Calculated properties

crystal, symmetry, system, functional, remark, surface energy [J/m2]
MnHgSeTe, P3m1, "(11-20) surface, 6.6 Å film", DFT (LDA), not the ground state; doubtful: it includes the strain energy of another functional's geometry, 0.37